SrAu5 (P6/mmm), neutral vacancy on the gold sublattice (V_{Au}) (6-fold site), 36-atom cell by PBEsol → electronic density of states near the Fermi level (within about 0.4 eV) 0.346 states/eV per atom
FeB-type HfSi (Pnma) by PBEsol → ΔHf -0.9 eV per atom; vs experiment: formation enthalpy = -0.737 eV/atom (298 K)
V3Sb2 (R-3m) by LDA → volume 17 Å3/atom
LaNi2As2 (Cmme), chromium substitutional on nickel (Cr_{Ni}) (4-fold site), 1 in 12 by MACE-MPA-0 (machine-learned potential) → ΔE_sub 0.9 eV